Computed values

[SG4] Cu₂NiLa(001) surface in P1̄, #2, 18.0 Å thick: theoretical band gap = 0.0 eV